Simulation summary

According to r2SCAN+rVV10, a loss peak (mostly the bend of CH bonded to two C and Ru) in the infrared difference spectrum (after less before, reacting groups only, field normal to the surface, 20 cm-1 line width) of the step O-Ru(C5H5)(CO)2* + H2O → O-Ru(OH)(CO)2* + CpH (earlier: RuCpEt(CO)2 binds at O-H and loses Et as C2H6) on α-cristobalite SiO2(101) with 4.9 single silanols per nm² (1.6 nm² cell) (remark: not checked against measurements; the product may have lower forms) has an equivalent single-line IR intensity of the bleach (peak-height basis, per cell) of 6.1 km/mol.